Simulation summary

Crystal & Space group & System & Method & Result \\
\hline
(010) In$_{2}$Se$_{3}$ surface & Cc, monoclinic & - & r2SCAN+rVV10 & ionization energy 5.64 eV \\
CaPtO3 & Cmcm & - & r2SCAN, without spin-orbit coupling, over all directions & electron effective mass 1.27 electron masses \\
CsGaS$_{2}$-mC16 & C2/c, monoclinic & - & r²SCAN & shear modulus 8 GPa; Young's modulus 21 GPa \\
LaRh$_{6}$Ge$_{4}$ & P-6m2, hexagonal & - & phonons alone in r2SCAN, at 300 K & mean free path of electrons at 300 K in r2SCAN, with any correction for spin-orbit coupling 9.3 nm; phonon-limited resistivity at 300 K 27.72 μΩ cm \\
BaCu2Se2 & Pnma & - & phonons at Γ and the response to a field (r2SCAN+rVV10) & static permittivity, as AMSET was given it 15.9; polar phonon's effective energy 20 meV \\
Ti3InC4 & Pm-3m & (211) surface & r²SCAN & work function 3.90 eV \\
Ta$_{3}$GeC & Cmcm, orthorhombic & - & r²SCAN & volume 14.5 Å³ per atom \\
orthorhombic YMnO3 & Pnma & - & r2SCAN+U & bulk modulus 172 GPa \\